Calculated properties

According to HSE06, a Si dangling bond (backed by three C) with N in place of the Si near the interface of Al2O3 on 4H-SiC(0001) (0.9 Å into the 4H-SiC from interface 1, the Si face, (0001), of 4H-SiC against Al2O3) (remark: one site in one model) has a net spin moment (charge state +1) of 1 μB, a length of the N atom's shortest bond, to C (charge state +1) of 1.511 Å, an intrinsic atomic orbital (IAO) charge of the N atom (charge state +1) of 0.02 e and a largest Hirshfeld spin of one atom, on N (charge state +1) of 0.45 μB. According to HSE06, an adatom of Sb on free-standing monolayer 2H-WSe2 (remark: such sites, shapes and spins missed their lab check) has a net spin moment (charge +1) of 2 μB, a distance from the Sb atom to its nearest neighbour, Se (charge +1) of 2.60 Å, a height of the Sb atom above the sheet's outer atomic plane (charge +1) of 2.52 Å, a Bader charge of the Sb atom (charge +1) of 0.53 e, a net spin moment (charge 0) of 3 μB and a distance from the Sb atom to its nearest neighbour, Se (charge 0) of 4.05 Å. According to HSE06, hydrogen interstitial near the heterointerface of an amorphous HfO2 film on amorphous In3GaZn2O8 (1.7 Å into the amorphous HfO2 from interface 1, bonded to 1 O at charge +1, bonded to 1 In + 1 Zn at charge -1) (remark: one site in one model; its depth differs with its charge) has a net spin moment (charge state -1) of 0.00 μB, a length of the H atom's shortest bond, to Zn (charge state -1) of 1.747 Å and an intrinsic atomic orbital (IAO) charge of the H atom (charge state -1) of -0.33 e. At the HSE06 level, a Si dangling bond (backed by two N and one O) with added H near the interface of Si4O5N2 on Si(001) (1.9 Å into the amorphous Si4O5N2 from interface 1) (remark: one site in one model) shows a net spin moment (charge state 0) of 0.00 μB. According to HSE06, an O vacancy with added H near the interface of SiO2 on Si(001) (model 2) (0.8 Å into the Si from interface 1) (remark: one site in one model; the passivant doesn't stay bonded at the defect) has a net spin moment (charge state 0) of 1 μB, a length of the H atom's shortest bond, to Si (charge state 0) of 1.491 Å, an intrinsic atomic orbital (IAO) charge of the H atom (charge state 0) of -0.10 e and a largest Hirshfeld spin of one atom, on Si (charge state 0) of 0.53 μB. At the HSE06 level, Ta_Mo+V_Se defect complex in free-standing 2H-MoSe2 single layer (remark: such sites, shapes and spins missed their lab check) shows a net spin moment (charge +1) of 0.0 μB, a distance from the Ta atom to its nearest neighbour, Se (charge +1) of 2.52 Å, a net spin moment (charge 0) of 1 μB, a distance from the Ta atom to its nearest neighbour, Se (charge 0) of 2.52 Å, a Bader charge of the Ta atom (charge 0) of 1.50 e and a net spin moment (charge -1) of 0.0 μB. At the HSE06 level, an adatom of F on free-standing monolayer 1T-ZrS2 (remark: a carrier spreads over the cell; such sites, shapes and spins missed their lab check) shows a net spin moment (charge 0) of 1 μB, a distance from the F atom to its nearest neighbour, Zr (charge 0) of 1.91 Å, a height of the F atom above the sheet's outer atomic plane (charge 0) of 1.26 Å and a Bader charge of the F atom (charge 0) of -0.69 e. At the HSE06 level, a vacancy of Mo beside O on S's site in free-standing monolayer 2H-MoS2 (remark: the spin is unsure; may be a broken-symmetry spin state; such sites, shapes and spins missed their lab check) shows a net spin moment (charge 0) of 0.0 μB. According to HSE06, a near-interface carbon interstitial in SiO2/4H-SiC(11-20) (2.2 Å into the amorphous SiO2 from interface 1, bonded to 1 O + 1 Si at charge +2, bonded to 1 O + 2 Si at charge -2) (remark: one site in one model) has a net spin moment (charge state -2) of 0.00 μB, a length of the C atom's shortest bond, to O (charge state -2) of 1.408 Å, an intrinsic atomic orbital (IAO) charge of the C atom (charge state -2) of -0.70 e and a largest Hirshfeld spin of one atom, on C (charge state -2) of 0.10 μB. According to HSE06, Au adatom on a freestanding 2H-WTe2 monolayer (remark: such sites, shapes and spins missed their lab check) has a net spin moment (charge +1) of 0.0 μB, a distance from the Au atom to its nearest neighbour, Te (charge +1) of 2.83 Å, a height of the Au atom above the sheet's outer atomic plane (charge +1) of 1.93 Å, a Bader charge of the Au atom (charge +1) of 0.01 e, a net spin moment (charge 0) of 1 μB and a distance from the Au atom to its nearest neighbour, Te (charge 0) of 2.97 Å. At the HSE06 level, Si replacing Hf near the interface of an amorphous HfO2 layer on amorphous InGaZnO4 (2.5 Å into the amorphous HfO2 from interface 2, at a site bonded to 6 O) (remark: one site in one model) shows a net spin moment (charge state +2) of 0.00 μB, a length of the Si atom's shortest bond, to O (charge state +2) of 1.604 Å and an intrinsic atomic orbital (IAO) charge of the Si atom (charge state +2) of 1.72 e. According to HSE06, a vacancy of S beside a vacancy of S across the layer in free-standing monolayer 1T-HfS2 (remark: a carrier spreads over the cell; such sites, shapes and spins missed their lab check) has a net spin moment (charge +1) of 1 μB.